First-principles data

Bi<sub>12</sub>Mg<sub>36</sub>N<sub>11</sub> (P4/mmm) was studied in r2SCAN meta-GGA, where its bulk elastic modulus equals 75 GPa. Within r2SCAN meta-GGA, BeSiO<sub>3</sub> (Aem2) is found to have a bulk elastic modulus of 92 GPa. Within r2SCAN meta-GGA, TmHF<sub>2</sub> (Pnma) is found to have a bulk elastic modulus of 91 GPa. Within r2SCAN+rVV10, NdCsO<sub>2</sub> (P6<sub>3</sub>/mmc) is found to have a bulk elastic modulus of 80 GPa. Within r2SCAN+rVV10, ordered GeSe<sub>0.5</sub>S<sub>0.5</sub> (Pmc2<sub>1</sub>) is found to have a bulk elastic modulus of 30 GPa. IrMgB<sub>4</sub> (Pbam) was studied in r2SCAN meta-GGA, where its bulk elastic modulus equals 225 GPa. AlTiB<sub>2</sub>O<sub>6</sub> (P2/c) was studied in r2SCAN+U, where its bulk elastic modulus equals 206 GPa. Within r2SCAN+U, TlCuO (I-4m2) is found to have a bulk elastic modulus of 29 GPa. Within r2SCAN meta-GGA, TaHfCP (R3m) is found to have a bulk elastic modulus of 224 GPa. NbTaMnO<sub>6</sub> (P2<sub>1</sub>2<sub>1</sub>2) was studied in r2SCAN+U, where its bulk elastic modulus equals 150 GPa. TaW2B (Cmcm) was studied in r2SCAN meta-GGA, where its bulk elastic modulus equals 313 GPa. Within r2SCAN meta-GGA, Ti<sub>4</sub>GaLa<sub>5</sub>O<sub>17</sub> (Pnnm) is found to have a bulk elastic modulus of 156 GPa.